Computed values

Crystal; Space group; System; Functional; Electron work function [eV]; experiment
Hg3Li; -; thin film exposing the (0001) face, around 7 angstroms thick, outermost mercury swapped out for copper; AM05; 3.42; -
(010) orthorhombic PtSi surface; -; slab thickness = 3.6 Å; PBE; 5.05; PtSi (Pnma): work function = 4.97 eV
(010) NiPdSi2 surface; Pmc21; slab thickness = 11.9 Å; r2SCAN; 4.29; -
D022 VNi3; I4/mmm; (100) surface, 7.0 Å film; r2SCAN; 4.79; -
Li; -; thin film exposing the (110) face, around 11 angstroms thick, outermost lithium swapped out for scandium; PBE; 3.10; -
PdSe6Ta2; C2/m; isolated sheet, 2-layer; PBE; 5.10; -
(11-20) NbS surface; P-6m2; slab thickness = 8.2 Å; PBEsol; 4.08; -
TaNbN; P4/nmm; (100) surface, 4.7 Å film; PBEsol; 3.87; -